Simulation summary

1. CrMn₂Co in P4/mmm: r2SCAN mean Bader basin volume (Cr) 12.6 Å³, mean Bader basin volume (Mn) 12.2 Å³, mean Bader basin volume (Co) 13.3 Å³
2. Zr4FeCoP2 in Pm: r2SCAN mean Bader basin volume (Zr) 14.7 Å³, mean Bader basin volume (Fe) 18.0 Å³, mean Bader basin volume (Co) 17.6 Å³, mean Bader basin volume (P) 20.4 Å³
3. Ag₆TiF₁₂ in R3̄: r2SCAN mean Bader basin volume (Ag) 18.3 Å³, mean Bader basin volume (Ti) 6.5 Å³, mean Bader basin volume (F) 13.7 Å³
4. Y₂WO₃(SeO₃)₃ in P1̄: r2SCAN mean Bader basin volume (Y) 12.2 Å³, mean Bader basin volume (W) 9.3 Å³, mean Bader basin volume (Se) 13.2 Å³, mean Bader basin volume (O) 13.6 Å³
5. CaMgAu₂ in R3̄m: r2SCAN mean Bader basin volume (Ca) 13.9 Å³, mean Bader basin volume (Mg) 7.2 Å³, mean Bader basin volume (Au) 33.6 Å³
6. EuCo₂(AsO₄)₂ in R3̄: r2SCAN+U mean Bader basin volume (Eu) 19.3 Å³, mean Bader basin volume (Co) 8.8 Å³, mean Bader basin volume (As) 7.7 Å³, mean Bader basin volume (O) 13.2 Å³
7. CsKPtP₂ in Cmcm: r2SCAN+rVV10 mean Bader basin volume (Cs) 36.3 Å³, mean Bader basin volume (K) 20.8 Å³, mean Bader basin volume (Pt) 23.7 Å³, mean Bader basin volume (P) 28.7 Å³
8. Na2CeUTe4 in P2/m: r2SCAN+rVV10 mean Bader basin volume (Na) 10.2 Å³, mean Bader basin volume (Ce) 22.8 Å³, mean Bader basin volume (U) 24.5 Å³, mean Bader basin volume (Te) 49.5 Å³
9. C₁₈H₂₀N₆O₆ in P1̄: r2SCAN+rVV10 mean Bader basin volume (C) 9.9 Å³, mean Bader basin volume (H) 5.2 Å³, mean Bader basin volume (O) 16.9 Å³, mean Bader basin volume (N) 10.8 Å³
10. SrLaSn₂ in Pmc2₁: r2SCAN mean Bader basin volume (Sr) 21.6 Å³, mean Bader basin volume (La) 28.7 Å³, mean Bader basin volume (Sn) 41.2 Å³
11. Sr₃TiTa₂O₉ in C2/m: r2SCAN+U mean Bader basin volume (Sr) 16.4 Å³, mean Bader basin volume (Ti) 7.9 Å³, mean Bader basin volume (Ta) 9.2 Å³, mean Bader basin volume (O) 13.2 Å³
12. Ra3Yb4O9 in R32: r2SCAN mean Bader basin volume (Ra) 28.0 Å³, mean Bader basin volume (Yb) 12.4 Å³, mean Bader basin volume (O) 15.0 Å³
13. C₁₄H₁₄Au₂Cl₂FeO₂ in P1̄: r2SCAN+rVV10 mean Bader basin volume (Fe) 10.2 Å³, mean Bader basin volume (Au) 28.1 Å³, mean Bader basin volume (H) 6.1 Å³, mean Bader basin volume (C) 9.7 Å³, mean Bader basin volume (O) 14.1 Å³, mean Bader basin volume (Cl) 31.0 Å³
14. Ba2SnTe2Se2 in P21/m: r2SCAN+rVV10 mean Bader basin volume (Ba) 28.4 Å³, mean Bader basin volume (Sn) 21.7 Å³, mean Bader basin volume (Te) 48.8 Å³, mean Bader basin volume (Se) 35.3 Å³
15. ordered Cs₀.₅Rb₀.₅InCl₄ in I4̄: r2SCAN+rVV10 mean Bader basin volume (Cs) 36.5 Å³, mean Bader basin volume (Rb) 28.0 Å³, mean Bader basin volume (In) 16.4 Å³, mean Bader basin volume (Cl) 35.1 Å³
16. LiSr₂Ge₃ in Pnnm: r2SCAN mean Bader basin volume (Li) 4.2 Å³, mean Bader basin volume (Sr) 20.7 Å³, mean Bader basin volume (Ge) 35.4 Å³
17. Sn2O(CO3) in P212121: r2SCAN mean Bader basin volume (Sn) 26.2 Å³, mean Bader basin volume (C) 3.4 Å³, mean Bader basin volume (O) 14.7 Å³
18. BaCa₂Zn₂ in Cmmm: r2SCAN mean Bader basin volume (Ba) 43.0 Å³, mean Bader basin volume (Ca) 25.5 Å³, mean Bader basin volume (Zn) 36.8 Å³
19. Ca₃La₃Au₄ in Amm2: r2SCAN mean Bader basin volume (Ca) 19.4 Å³, mean Bader basin volume (La) 25.9 Å³, mean Bader basin volume (Au) 37.6 Å³
20. Ni₃Mn₃Te₂O₁₆ in Cm: r2SCAN+U mean Bader basin volume (Ni) 8.0 Å³, mean Bader basin volume (Mn) 6.7 Å³, mean Bader basin volume (Te) 8.8 Å³, mean Bader basin volume (O) 12.5 Å³
21. Y₄Mg₃Fe in P4/mmm: r2SCAN mean Bader basin volume (Y) 22.0 Å³, mean Bader basin volume (Mg) 29.4 Å³, mean Bader basin volume (Fe) 32.3 Å³
22. NaLiWS4 in Cmcm: r2SCAN+rVV10 mean Bader basin volume (Na) 9.2 Å³, mean Bader basin volume (Li) 4.0 Å³, mean Bader basin volume (W) 15.3 Å³, mean Bader basin volume (S) 34.8 Å³
23. Tl₄SF₂ in Cmcm: r2SCAN+rVV10 mean Bader basin volume (Tl) 28.1 Å³, mean Bader basin volume (S) 28.6 Å³, mean Bader basin volume (F) 14.3 Å³
24. VFe₄ in I4/m: r2SCAN mean Bader basin volume (V) 10.3 Å³, mean Bader basin volume (Fe) 12.4 Å³